Calculated properties

- hydroxylated (101) face of α-cristobalite SiO2 with 4.9 OH nm⁻² present as single silanols, band of the antisymmetric Ru-C stretch of C bonded to O and Ru (one mode per cell) at the reacting site after the step O-Ru(C5H5)(CO)2* + H2O → O-Ru(OH)(CO)2* + CpH (earlier: RuCpEt(CO)2 binds at O-H and loses Et as C2H6), cell area 1.6 nm²: r2SCAN+rVV10 (remark: the product may have lower forms; less sure, as it couples to atoms that were held) portion of the band attributable to the stated motion 60 %
- bare β-Ga2O3(010), Si atom (bonded to 3 C and N) of intact adsorbed SiMe3(NMe2), coverage 0.73 per nm²: r2SCAN on r2SCAN+rVV10 geometries (remark: the surface is metastable, as it has a lower form) Bader charge on Si in the ground state 2.82 e, Bader charge on core-ionised Si, counting the hole's positive charge 1.98 e, screening electrons gained by the adsorbate with the core hole (Bader count, which overstates charge transfer) 0.13
- θ-aluminum(III) oxide, diffusion of aluminum-site iron via aluminum vacancies, path: the lowest for long-range travel along one line, charge -3: hybrid DFT (HSE06) (remark: a rival form or path lies close; not checked against measurements) pressure derivative of the migration barrier, dE_m/dP -2.3 Å^3
- N substitution for O at the (100) twin boundary in m-HfO2, substituting on the most compressed O site, charge -1, one solute atom per 1.10 nm²: DFT (r2SCAN) (remark: not checked against measurements; no finite-size charge correction) segregation energy E_seg (zero: solute substituting in bulk HfO2, negative: bound) -0.05 eV
- the gas-phase abstraction MoCl5 + GeH3 → MoCl4 + GeH3Cl: CCSD(T)//ωB97X-D3(BJ) (remark: the same calculation in ωB97M-V missed its lab check on transition metals' reaction enthalpies) ΔrH(298 K) -230.0 kJ/mol
- the aqueous conversion of [MoO(C3H2O4)(H2O)3] (distorted octahedral, singlet, ligand bound by 2 carboxyl O) to [Mo(C3H2O4)(OH)2(H2O)2] (octahedral, triplet, ligand bound by 2 carboxyl O), balanced by liquid water; ligand, in any protonation state: malonate: LC-ωPBE-D3(BJ)/SMD//B3LYP-D4 with no outer waters (remark: not checked against measurements) standard ΔG at 25 °C -11.0 kJ/mol
- an As dangling bond (backed by one Al, one Ga and one In) near the interface of Al2O3 on As-terminated In0.5Ga0.5As(001), 1.1 Å into the In0.5Ga0.5As from interface 1, the upper As-terminated (001) face of In0.5Ga0.5As against Al2O3, total charge 0, reaction: As-H + H′2 → As-H′ + HH′: DFT (r2SCAN) (remark: one path at one site in one model; an end point may not be fully relaxed; the path dips below its end; not checked against measurements) reaction energy 0.00 eV
- InGaZnO4 in a low-density amorphous state at 5.24 g/cm³, In atom (bonded to 5 O; 3.73 Å from the defect) at interstitial H (charge +1; as a hydroxyl; nearest metals Zn at 2.4 Å, Zn at 2.4 Å, Zn at 2.7 Å, In at 2.8 Å and Ga at 2.9 Å): DFT (r2SCAN) (remark: such values missed their lab check, which had only other elements; a learned potential made the glass; includes a lasting rearrangement of the glass; the sign means little, as η is near 1) ¹¹⁵In nuclear quadrupole coupling constant (C_Q) 228 MHz, electric field gradient asymmetry parameter 0.94
- reaction MoO2(acac)2* → MoO2(CH3C(O)CC(CH3)O)(acac)* + H* on Mo(110) precovered with 4.6 NH per nm², 1.75 nm² cell, acac: acetylacetonate: RPBE//rev-vdW-DF2 barrier height from the adsorbed reactant to the transition state 0.68 eV, transition-state energy referenced to the vapour-phase reactant -1.25 eV, difference in gas-referenced transition-state energy between the covered and clean surfaces (covered − clean) 0.79 eV
- adsorbed Pt monomer on compressively strained W(110) (3%, biaxial): transition-state theory on PBEsol with r2SCAN+rVV10's prefactor (remark: not checked against measurements) jump rate per path along the easiest diffusion direction at 25 °C 6.2 s⁻¹, jump rate per path along the easiest diffusion direction at 100 °C 1100 s⁻¹, jump rate per path along the easiest diffusion direction at 250 °C 410000 s⁻¹, jump rate per path along the easiest diffusion direction at 400 °C 1.1e+07 s⁻¹
- antipolar orthorhombic (Pbca) Hf0.5Zr0.5O2 with Al on 6.25% of the cation sites and Ta on 6.25% of the cation sites, clamped to the polar phase's (001) plane at +2% biaxial strain, in its own lowest orientation, one quasi-random Hf14Zr14Al2Ta2O64 cell: DFT-PBEsol (remark: not checked against measurements) minimum pseudocubic lattice parameter 4.891 Å, second-longest pseudocubic lattice parameter 5.096 Å, longest cell edge in the pseudocubic setting 5.348 Å
- amorphous In-Zn mixed oxide with a molar In-to-Zn ratio of 5:1, In atom (bonded to 5 O at 2.05 to 2.38 Å), defect-free, melt-quenched sample 7: r2SCAN with semicore states (remark: such values missed their lab check, which had only other elements; a learned potential made the glass) ¹¹⁵In nuclear quadrupole coupling constant (C_Q) -224 MHz
- interstitial H in amorphous In-Al-Zn oxide (In:Al:Zn = 3:1:2), mean over sites: HISS (remark: a learned potential made the glass; leaves out levels buried in the valence band, so may be too shallow) filled Kohn-Sham level of H relative to the conduction band minimum, charge -1 -2.71 eV
- Zn at the Rh/TaN coincidence phase boundary, (111) plane of Rh against the Ta-terminated (0001) plane of WC-type TaN, interfacial solute density of one atom per 1.00 nm², 16:13 surface cells in coincidence at 13.9°, TaN side strained by 1.5% and 1.5%: DFT (r2SCAN) (remark: this method missed its lab check; an idealized interface, with no sites tried inside the TaN; the host has moments that may be an artifact; the conductor would break within itself first) change in Griffith work of interfacial separation per solute atom (Rice-Wang, negative if embrittling), solute on the TaN fracture surface 0.06 eV, ΔW_sep (solute on the TaN fracture surface) 0.01 J/m2
- amorphous In-Ga-Zn oxide (In:Ga:Zn = 1:1:4), Ga atom (bonded to 4 O; 3.84 Å from the defect) at an O vacancy with one H 3.6 Å away (charge -1; as H on metal; the missing O was bonded to 2 In and 2 Zn; the metals nearest to the vacant site are In at 1.8 Å, In at 2.1 Å, Zn at 2.3 Å, Zn at 2.4 Å and In at 3.5 Å): DFT (r2SCAN) (remark: not checked against measurements; a learned potential made the glass; it may ionize in a larger cell; metals trap two of the electrons, and in HSE06 such forms are almost never as stable as charge +1; without the cell's charged background, about 0.2 eV higher per unit of positive charge; with the core hole its sign may differ) Ga 1s binding energy shift without final-state effects, relative to the Ga average in the defect-free film 0.20 eV, defect-induced initial-state shift in the Ga 1s binding energy of the same atom 0.26 eV
- dissociation step *CHCHC → *CHC + *CH on O/Ir(211) with 5.5 O atoms per nm² already on the surface, surface cell area 1.09 nm²: RPBE//rev-vdW-DF2 (remark: not checked against measurements) ΔrE for separately adsorbed species -0.52 eV